{"compound": "reaction Ni(iPr-amd)2* → Ni(CH3CH(CH3)NC(CH3)NC(CH3)CH3)(iPr-amd)* + H* on Al/Ni-terminated NiAl(110) precovered with 21.9 Ni per nm²", "system": "1.64 nm² cell, iPr-amd: N,N'-diisopropylacetamidinate", "method": "harmonic transition-state theory on rev-vdW-DF2", "remark": "this method missed its lab check on clean surfaces' barriers; the program warned about an electronic state; may be too fast, as any rise to the separated fragments isn't counted", "log10(kf/s⁻¹) at 200 °C": 2.1, "log10(kf/s⁻¹) at 300 °C": 4.0, "log10(kf/s⁻¹) at 400 °C": 5.3}
{"compound": "ZB indium phosphide", "system": "P_In-P_In associate, charge +1, spin 1/2, about C1 symmetry, nucleus: P with 1 P at 2.23 Å and 3 In at 2.59 to 2.64 Å, 4.1 Å from the atom with the most spin", "method": "DFT-HSE06", "remark": "this charge is never the stable one; the isotropic part lacks core polarization", "smallest-magnitude principal value of the ³¹P hyperfine tensor [MHz]": 64.5, "median-magnitude eigenvalue of A(³¹P) [MHz]": 69.3, "³¹P HFC Azz (principal value of largest magnitude) [MHz]": 127}
{"compound": "Ga2O3 with an amorphous structure", "system": "O atom (bonded to 4 Ga at 1.86 to 2.34 Å), pristine, quenched model 5", "method": "DFT-r2SCAN", "remark": "such values missed their lab check; a learned potential made the glass", "nuclear quadrupole coupling constant C_Q of ¹⁷O [MHz]": -2.58, "quadrupolar asymmetry": 0.74}
{"compound": "V at an Ru site in a-Ru70Ta30", "system": "mean of the per-site values", "method": "DFT-r2SCAN", "remark": "not checked against measurements; a learned potential made the glass; sites were chosen for an easy hop of the host's atom", "E_bind to an adjacent Ru vacancy (> 0 for attraction) [eV]": 0.10, "jump barrier into an adjacent ruthenium vacancy [eV]": 0.28}
{"compound": "bixbyite indium oxide", "system": "P_O center, relaxed off-site P, interstitial–vacancy-like configuration, defect charge +3", "method": "PBEsol (partly with r2SCAN force constants) + T-matrix", "remark": "not checked against measurements; the defect's scattering is probably a little low; a charged defect's resonance can depend on the cell's size", "f_res,min from the phonon scattering phase shifts, sharp or broad resonance [THz]": 1.5}
{"compound": "beta-Si3N4", "space_group": "P63/m", "system": "C on Si's site next to C on Si's site, net spin 0 μB at charge 0 and 1 μB at charge -1, in a metastable form at charge -1", "method": "DFT-HSE06", "remark": "one charge is never the lowest (negative U); the pair isn't bound at some charges; such values missed their lab check", "Franck–Condon relaxation energy in charge state 0 after a vertical transition from charge state -1 [eV]": 1.09, "Huang-Rhys parameter for charge state 0, from the relaxed geometry of charge state -1": 12, "ħω_eff, charge state q = 0, along the 0/-1 configuration coordinate [meV]": 89, "Franck–Condon relaxation energy in charge state -1 after a vertical transition from charge state 0 [eV]": 0.78, "Huang-Rhys parameter for charge state -1, from the relaxed geometry of charge state 0": 9.1, "ħω_eff, charge state q = -1, along the 0/-1 configuration coordinate [meV]": 76}
{"compound": "α-quartz SiO2", "space_group": "P3221", "system": "C on Si's site next to F on O's site, net spin 0 μB at charge +1 and 1 μB at charge 0, in a metastable form at charge +1", "method": "HISS", "remark": "it has rearranged away from the named sites; this method missed its lab check", "E(1+/0) - E_VBM [eV]": 5.63, "E_CBM - E(1+/0) [eV]": 3.34}
{"compound": "OH-terminated amorphous InGaZnO4 (6.9 OH nm⁻²)", "system": "band of the bend of OH bonded to two Zn (the lower in wavenumber of 2 such; one mode per cell) at the reacting site before the step O-H* + O-ZnEt* → (O)2Zn* + C2H6 (earlier: ZnEt2 binds at O-H and loses Et as C2H6), cell covering 1.2 square nanometres", "method": "DFT-PBEsol", "remark": "such values missed their lab check in r2SCAN+rVV10; one small patch, and a learned potential made the glass; less sure, as it couples to atoms that were held", "ν̃_harm [cm^-1]": 660}
{"compound": "interstitial O near the interface of SiO2 on the polar faces of 4H-SiC", "system": "0.7 Å into the amorphous SiO2 from interface 1, the Si face, (0001), of 4H-SiC against SiO2, bonded to 1 C + 1 Si at charge +2, bonded to 1 Si at charge -2", "method": "DFT-HSE06", "remark": "one site in one model; one charge is only metastable; this method missed its lab check; includes rebonding", "vertical -2-to--1 level measured from the valence band maximum of 4H-SiC [eV]": 1.65, "ionic relaxation energy in charge state -1 after a vertical transition from charge state -2 [eV]": 1.63, "mass-weighted structural difference between the equilibrium geometries in charge states -1 and -2 [amu^½ Å]": 3.3}
{"compound": "(2×2)-O/Ir(111), 0.25 ML in fcc hollow sites", "system": "band of the twist of CH2 bonded to C and Ir (mixed with the bend of CH bonded to two C and Pt; one mode per cell) at the reacting site after the step Pt(MeCp)Me3 → C9H15Pt* + H* (Pt(MeCp)Me3 dissociates at a C-H bond of the ring's methyl), cell covering 1.0 square nanometres", "method": "r2SCAN+rVV10", "remark": "not checked against measurements; the product may have lower forms", "IR intensity per cell from the dynamic dipole normal to the surface [km/mol]": 1.0}
{"compound": "niobium trialuminide (NbAl3)", "space_group": "I4/mmm", "system": "vacancy-assisted Bi migration, substituting for Al, as a complex with a vacant Al site", "method": "optB86b-vdW on r2SCAN geometries", "remark": "not checked against measurements; activation energies built on it missed their lab check", "migration energy in the (001) plane [eV]": 1.01, "upper bound on the barrier to 3D long-range migration, Em [eV]": 1.92, "energy of the highest solute–vacancy exchange transition state above the lowest-energy solute–vacancy pair [eV]": 0.66}
{"compound": "aqueous [Sn(C2HO4)(H2O)3]⁺", "system": "roughly square pyramidal, singlet, ligand bound by 2 carboxyl O, protonated at carboxyl O; ligand, in any protonation state: oxalate", "method": "ωB97M-V/SMD//B3LYP-D4 with 12 explicit outer waters", "intrinsic atomic orbital charge summed over the explicit outer waters [e]": 0.44}
{"compound": "a single Os adatom on Rh(110)", "method": "transition-state theory on RPBE with PBEsol's prefactor", "remark": "the same calculation in r2SCAN+rVV10 missed its lab check on barriers; functionals disagree on its spin", "single-path hopping rate in the most favorable direction at 25 °C [s⁻¹]": 120, "single-path hopping rate in the most favorable direction at 100 °C [s⁻¹]": 13000, "single-path hopping rate in the most favorable direction at 250 °C [s⁻¹]": 2.7e+06, "single-path hopping rate in the most favorable direction at 400 °C [s⁻¹]": 5.1e+07}
{"compound": "amorphous oxide with a metal composition of In:Ga:Zn = 1:4:1", "system": "Zn atom (bonded to 4 O; 2.85 Å from the defect) at interstitial H (charge -1; as a hydroxyl; nearest metals Ga at 2.5 Å, Ga at 2.7 Å, In at 2.7 Å, In at 2.7 Å and Zn at 2.8 Å)", "method": "DFT-r2SCAN", "remark": "not checked against measurements; a learned potential made the glass; metals trap two of the electrons, and in HSE06 such forms are almost never as stable as charge +1; includes a lasting rearrangement of the glass; without the cell's charged background, about 0.2 eV higher per unit of positive charge; with the core hole its sign may differ", "Zn 1s binding energy shift in the initial-state approximation, relative to the Zn mean in the pristine film [eV]": 0.21, "initial-state Zn 1s core-level binding energy shift relative to the same atom in the defect-free structure [eV]": 0.09}
{"compound": "excess argon atom in a-Ti35Al15N50", "system": "averaged over cells", "method": "DFT-r2SCAN", "remark": "not checked against measurements; a cell of the glass isn't fully settled; the settled glass's own saddles weren't calculated, which makes the barrier unsure; an unconverged hop may be higher; a learned potential made the glass", "zero-point correction to the activation energy of permeation (from Ar gas) [eV]": 0.04}
{"compound": "clean Ti(0001)", "system": "ordered monolayer of the carboxylic acid C9H18O2 (R-COOH → RCOO* + ½ H2, R = octyl), grafting density 5.39 molecules/nm², 2 per simulation cell", "method": "rev-vdW-DF2", "remark": "not checked against measurements; r2SCAN+rVV10's magnetism here may be an artefact", "bare-substrate work function [eV]": 4.56}
{"compound": "amorphous Al2O3 on an amorphous SiO2 substrate", "system": "Si atom (bonded to 4 O at 1.60 to 1.62 Å; 3.4 Å from the defect's centre; 4.1 Å into the amorphous SiO2 from the interface) at interstitial H (charge +1; 3.3 Å into the amorphous SiO2 from the interface) in a stack", "method": "r2SCAN ΔSCF on HSE06 geometries", "remark": "atoms' shifts narrowly missed their lab check; one small model of the interface; the frozen core made Si's shifts 12% too large in test molecules", "Si 2p BE shift (reference: mean peak position inside the amorphous SiO2, defect absent) [eV]": 0.78}
{"compound": "amorphous oxide with a metal composition of In:Ga:Zn = 1:2:1", "system": "In atom (neighbours O at 2.13, 2.15, 2.22, 2.36 and 2.64 Å; H at 1.70 Å; nearest metal Zn at 2.87 Å; 1.7 Å from the defect) at interstitial H (charge -1; as H on metal; nearest metals In at 1.7 Å, Ga at 2.5 Å, Ga at 3.1 Å, Ga at 3.1 Å and In at 3.2 Å)", "method": "DFT-r2SCAN", "remark": "not checked against measurements; a learned potential made the glass; usually not the lowest form at this charge; without the cell's charged background, about 0.2 eV higher per unit of positive charge; with the core hole its sign may differ", "In 1s binding energy shift in the initial-state approximation, relative to the In mean in the pristine film [eV]": -0.13, "initial-state In 1s core-level binding energy shift relative to the same atom in the defect-free structure [eV]": -0.72}
{"compound": "Si2H6 decomposition (Si2H6* → 2 SiH3*) on Si-terminated (111) C54-TiSi2 predosed with 10.3 CH3 per nm²", "system": "1.36 nm² of surface per periodic cell", "method": "harmonic transition-state theory on rev-vdW-DF2", "remark": "this method missed its lab check on clean surfaces' barriers; the surface itself rearranges; the layer rearranges into a lower form than its reference; an adsorbed state may be short-lived; the layer has a lower arrangement that the search missed; the barrier may be too high, as the path starts above the reactants' lowest state; the program warned about an electronic state; counts from the reactant's rearranged layer; the top may be too high, as its layer is in a higher form than the reactant's; may include a further rebuilding of the surface; the barrier may be too low, as DFT didn't follow the whole path", "log10(kf/s⁻¹) at 200 °C": -20.8, "log10(kf/s⁻¹) at 300 °C": -14.4, "log10(kf/s⁻¹) at 400 °C": -9.9}
{"compound": "amorphous oxide with a metal composition of In:Ga:Zn = 2:3:1", "system": "H atom (neighbours Ga at 1.58 Å (which has 3 O), Ga at 2.10 Å (4 O); nearest O at 2.48 and 2.59 Å) at an O vacancy holding one H (charge +1; as H on metal; the missing O was bonded to 2 Ga and 1 Zn; nearest metals Ga at 1.7 Å, Zn at 2.2 Å, Ga at 2.2 Å, Zn at 2.8 Å and Ga at 3.2 Å)", "method": "HSE06 on r2SCAN geometries", "remark": "such values missed their lab check, which had only other elements; a learned potential made the glass; includes a lasting rearrangement of the glass", "²H quadrupole coupling constant C_Q [MHz]": 0.083, "quadrupolar asymmetry": 0.11}
{"compound": "aqueous, acetic acid-promoted hydrolysis of the Si–N linkage of the silicon nitride cluster Si(OH)3–N(SiH3)2", "system": "3 added explicit waters, c(etchant) = 1 mol/L, along the associative path", "method": "r2SCAN-D4/SMD//B3LYP-D4", "remark": "this method missed its lab check; ωB97M-V's Si-N barriers are far below those from measured etch rates", "Gibbs free energy barrier at 25 °C (largest rise from the reactants or any preceding minimum) [kJ/mol]": 72.0, "decadic logarithm of the Eyring–Polanyi rate per bond in s⁻¹ at 25 °C with etchant at 1 mol dm⁻³": 0.2}
{"compound": "amorphous ternary oxide containing indium and gallium in a mole ratio of 2 to 1", "system": "In atom (bonded to 6 O; 3.38 Å from the defect) at interstitial H (charge +1; as a hydroxyl; nearest metals Ga at 2.3 Å, In at 2.4 Å, Ga at 2.6 Å, In at 3.0 Å and In at 3.4 Å)", "method": "LAK on r2SCAN geometries", "remark": "such values missed their lab check, which had only other elements; a learned potential made the glass", "indium-115 quadrupolar coupling C_Q [MHz]": 336}
{"compound": "wurtzite-phase Al0.67Sc0.33N in which arsenic occupies 8.33% of the anion positions", "system": "stress-free, single Al32Sc16N44As4 special quasirandom structure, lowest-barrier path found without constraints for polarization reversal in 48 formula units", "method": "DFT-PBEsol", "remark": "not checked against measurements", "polarization switching barrier [meV per formula unit]": 54.9}
{"compound": "the reaction MoO2Cl2* → MoO2Cl* + Cl* on Mo(321) precovered with 5.4 Si per nm²", "system": "1.11 nm² cell", "method": "harmonic transition-state theory on RPBE//rev-vdW-DF2", "remark": "the barrier may be too high, as the path starts above the reactants' lowest state; may be too fast, as any rise to the separated fragments isn't counted", "log10 of the reaction probability per gas-surface collision at 300 °C": 0.0}